DFT results

A surface Ru atom (bonded to H and 9 Ru; level with the adsorbate-free surface's top heavy atom; one of 6 alike) beside reacted PH3 (split into P (on Ru) and 3 × H (on Ru)) on Ru(0001) (clean surface) (at a coverage of 0.99/nm²) was studied in r2SCAN ΔSCF on r2SCAN+rVV10 geometries (remark: its lab check passed, but had no case like this; other products may be lower), where its Ru 3d5/2 core-level binding energy relative to E$_{F}$ (calibrated against one experimental peak) equals 279.70 eV, its Ru 3d5/2 binding energy shift relative to the substrate peak equals -0.29 eV, its Ru 3d5/2 initial-state shift vs. the substrate line equals -0.23 eV and its final-state (screening) contribution to the Ru 3d5/2 binding energy shift from the substrate line equals -0.06 eV.

O$_{2}$ on clean Al(111) (coverage 0.91 per nm², reacted: split into 2 × O (on Al), 1 O-O bond opened) was studied in rev-vdW-DF2, where its closest bonding distance of adsorbate O to surface Al equals 1.84 Å.

Within r²SCAN, a Ga atom (bonded to 4 O at 1.80 to 1.90 Å) in amorphous In-Ga-Zn-O (In:Ga:Zn = 2:2:1) (defect-free quenched configuration #3) (remark: such values missed their lab check; a learned potential made the glass) is found to have a C_Q (e²qQ/h) of ⁷¹Ga of -21.2 MHz and a quadrupolar asymmetry parameter η$_{Q}$ of 0.49.

Within RPBE//rev-vdW-DF2, the surface reaction Me-amd(ads) + HCOOH(ads) → HMe-amd(ads) + HCOO(ads) on Ni(111) (HMe-amd: N,N'-dimethylacetamidine, Me-amd: N,N'-dimethylacetamidinate) (remark: not checked against measurements) is found to have an energy of reaction with all species adsorbed separately of -0.05 eV.

Within HSE06 on r2SCAN geometries, a Ga atom (bonded to 5 O; 3.62 Å from the defect) at interstitial H (charge -1; as H on metal; nearest metals Ga at 1.6 Å, Ga at 2.8 Å, Ga at 2.9 Å, Ga at 3.0 Å and Ga at 3.2 Å) in amorphous form of Ga$_{2}$O$_{3}$ (remark: such values missed their lab check; a learned potential made the glass; usually not the lowest form at this charge) is found to have a C_Q (e²qQ/h) of ⁷¹Ga of -10.1 MHz.

An O atom (bonded to 3 In and 1 Ga; to 1 In, 1 Ga and 1 Zn without the defect; 3.98 Å from the defect) at interstitial H (charge -1; as H on metal; nearest metals Zn at 1.7 Å, In at 1.9 Å, Ga at 2.4 Å, Zn at 3.2 Å and In at 3.3 Å) in amorphous In-Ga-Zn-O (In:Ga:Zn = 3:1:2) was studied in LAK on r2SCAN geometries (remark: such values missed their lab check; a learned potential made the glass; usually not the lowest form at this charge), where its ¹⁷O NMR quadrupolar coupling parameter C_Q equals 1.99 MHz.

Within optB88-vdW//rev-vdW-DF2, NH2NH adsorbed on Mo(110) precovered with 1.7 PhEt per nm² (1.75 nm² cell, PhEt: ethylbenzene) (remark: the same calculation in rev-vdW-DF2 missed its lab check on clean surfaces; the search may have missed a lower arrangement of the layer; the clean surface's cell may differ in width) is found to have an adsorption energy difference from the bare surface (positive if weaker) of 0.24 eV.

Co(CO)$_{3}$ + SiH$_{4}$ → CoH(SiH$_{3}$)(CO)$_{3}$ (gas phase, oxidative addition) was studied in PW6B95-D3(BJ)//ωB97X-D3(BJ) (remark: the same calculation in ωB97M-V missed its lab check on transition metals' reaction enthalpies; the bond is only partly broken in the product), where its enthalpy of reaction at 298 K equals -42.3 kJ mol⁻¹.

An O atom (bonded to 4 In; 2.53 Å from the defect) at interstitial H (charge -1; as H on metal; nearest metals In at 1.9 Å, In at 2.0 Å, In at 2.2 Å, Zn at 2.9 Å and In at 3.5 Å) in amorphous In-Ga-Zn-O (In:Ga:Zn = 5:1:6) was studied in LAK on r2SCAN geometries (remark: such values missed their lab check; a learned potential made the glass; usually not the lowest form at this charge; includes a lasting rearrangement of the glass), where its ¹⁷O NMR quadrupolar coupling parameter C_Q equals 3.05 MHz.

Within r²SCAN, an O atom (neighbours In at 2.05 Å (which has 6 O), In at 2.14 Å (5 O), In at 2.17 Å (4 O); 2.58 Å from the defect) at an O vacancy holding two H (charge 0; as two H on metals; the missing O was bonded to 2 In and 2 Zn; nearest metals In at 2.2 Å, In at 2.2 Å, Zn at 2.6 Å, Zn at 3.1 Å and In at 3.7 Å) in amorphous In-Ga-Zn oxide (In:Ga:Zn = 2:1:2) (remark: such values missed their lab check; a learned potential made the glass; the sign means little, as η is near 1) is found to have a ¹⁷O NMR quadrupolar coupling parameter C_Q of 3.69 MHz and a quadrupolar asymmetry parameter η$_{Q}$ of 0.86.

Within r2SCAN+rVV10, F2 adsorbed on bare θ-TaN(0001), ending in Ta (coverage 1.12 per nm², reacted: split into 2 × F (on Ta), 1 F-F bond opened) (remark: this method missed its lab check; the surface is metastable, as it has a lower form) is found to have a reactive chemisorption energy, gas-phase reference (negative = exothermic) of -10.59 eV.

SiCl2I2 adsorbed on Si-terminated IrSi(011) (axes b < a < c) was studied in detailed balance with unit sticking on optB88-vdW//rev-vdW-DF2 (remark: the same calculation in rev-vdW-DF2 missed its lab check on binding energies), where its log10 of the rate constant for desorption in s⁻¹ at 200 °C equals 8.3, its log10 of the rate constant for desorption in s⁻¹ at 300 °C equals 9.7 and its log10 of the rate constant for desorption in s⁻¹ at 400 °C equals 10.7.